{"compound": "La3FeO6", "space_group": "Cmc21", "system": "N substituting for O (site 3 of 4), 4.17% N", "method": "LDA", "net spin moment of the cell [μB]": 19, "largest spin moment on one atom [μB]": 3.896}
{"compound": "hexagonal La2O3", "system": "Si atom occupying an O lattice site (6-fold site), on 1 of 18 sublattice sites", "method": "HSE06", "net spin moment of the cell [μB]": 2, "largest spin moment on one atom [μB]": 0.490}
{"compound": "Mg3Y2Si3N8", "space_group": "Pm, #6", "system": "neutral vacancy on the Mg sublattice (site 2 of 2), calculated in a cell of 32 atoms", "method": "MS-B86bl", "remark": "doubtful: the moment doesn't fit the electron count, so bands are partly filled on this k-mesh", "net spin moment of the cell [μB]": 1.087, "largest spin moment on one atom [μB]": 0.547}
{"compound": "CsCuCdSe2", "space_group": "Cmme, #67", "system": "I atom occupying a Se lattice site, on 1 of 12 sublattice sites", "method": "r2SCAN+rVV10", "remark": "doubtful: the moment doesn't fit the electron count, so bands are partly filled on this k-mesh", "net spin moment of the cell [μB]": 0.668, "largest spin moment on one atom [μB]": 0.083}
{"compound": "hexagonal YInO3", "space_group": "P6_3cm, #185", "system": "vanadium atom occupying an In lattice site, on 1 of 6 sublattice sites", "method": "vdW-DF-cx", "net spin moment of the cell [μB]": 1.938, "largest spin moment on one atom [μB]": 1.735}
{"compound": "monoclinic InVO4", "space_group": "C2/m, #12", "system": "Ge atom occupying a vanadium lattice site (site 1 of 2), on 1 of 4 sublattice sites", "method": "TASK", "net spin moment of the cell [μB]": 1, "largest spin moment on one atom [μB]": 0.391}
{"compound": "CuTi2O5", "space_group": "C2/c, #15", "system": "neutral vacancy on the O sublattice (4-fold site), calculated in a cell of 32 atoms", "method": "GGA-PBEsol", "remark": "doubtful", "net spin moment of the cell [μB]": 0.157, "largest spin moment on one atom [μB]": 0.409}
{"compound": "CaTiP2O8", "space_group": "C2/m, #12", "system": "Ge atom occupying a P lattice site, on 1 of 6 sublattice sites", "method": "r²SCAN", "net spin moment of the cell [μB]": 1, "largest spin moment on one atom [μB]": 0.663}
{"compound": "SiSSe", "space_group": "P-1", "system": "Cl substituting for S, 1 in 12", "method": "r2SCAN+rVV10", "net spin moment of the cell [μB]": 1, "largest spin moment on one atom [μB]": 0.276}
{"compound": "Sc2S2Se", "space_group": "Immm, #71", "system": "P atom occupying a Se lattice site, on 1 of 7 sublattice sites", "method": "r²SCAN", "net spin moment of the cell [μB]": 1}
{"compound": "CaCdI4", "space_group": "C2/m, #12", "system": "neutral I-on-Ca antisite defect, calculated in a cell of 36 atoms", "method": "LDA", "net spin moment of the cell [μB]": 3, "largest spin moment on one atom [μB]": 1.177}
{"compound": "2H-VSe2", "space_group": "P63/mmc", "system": "neutral Se interstitial, 24-atom cell", "method": "r2SCAN+D3(BJ)", "remark": "doubtful: the moment doesn't fit the electron count, so bands are partly filled on this k-mesh", "net spin moment of the cell [μB]": 4.729, "largest spin moment on one atom [μB]": 1.046}